clean AlN(10-10) surface, Hf atom (in C9H17HfN2; bonded to 2 N and 5 C, and to 2 N of the surface) of reacted HfCp(NMe2)3 (split into C9H17HfN2 (on Al and N) and C2H6N (on Al)), coverage 0.59 per nm²
functional: r2SCAN ΔSCF on r2SCAN+rVV10 geometries
remark: not checked against measurements; other products may be lower; less sure for a transition metal in a compound
initial-state part of the Hf 4f7/2 shift (relative to Hf bonded to 3 N and 5 C in gaseous HfCp(NMe2)3): 2.36 eV